DFT results

InMg₂N₄Sb [Pmn2₁, orthorhombic], K interstitial (Kᵢ) by DFT-r2SCAN -> volume that one added K atom takes up 27.2 Å³, change of the cell's net moment with one K atom added 0.00 μB
pyrochlore Lu₂O₇Ru₂, K interstitial (Kᵢ) by DFT-r2SCAN (remark: with one Lu atom pushed out of its site) -> volume that one added K atom takes up 25.5 Å³